PBEsol run on hydroxylated (101) face of α-cristobalite SiO₂ with 4.9 OH nm⁻² present as single silanols, band of the umbrella of CH3 bonded to N (4 modes per cell) at the reacting site after the step O-H* + HfCp(NMe2)3 → O-Hf(C5H5)(NMe2)2* + HNMe2, 1.6 nm² cell (remark: such values missed their lab check in r2SCAN+rVV10; the product may have lower forms) finished: intensity-weighted centroid of the harmonic frequencies = 1382 1/cm
DD-PBE0 on HSE06 geometries run on β-trisilicon tetranitride (P6₃/m, hexagonal), Ge replacing N, charge 0, spin 1/2, on the N site with 3 Si at a mean 1.73 Å, about C3h symmetry, nucleus: N with 3 Si at 1.71 to 1.74 Å, 3.04 Å from the atom with the most spin, mean of 6 alike (remark: this charge is never the stable one) finished: isotropic part of the nitrogen-14 hyperfine tensor = 5.52 MHz, ¹⁴N anisotropic hyperfine constant b (A∥ = a + 2b) = 0.82 MHz, ¹⁴N quadrupole coupling constant e²qQ/h = -2.20 MHz, site spin magnetisation (Voronoi-cell integration) = 0.017 electrons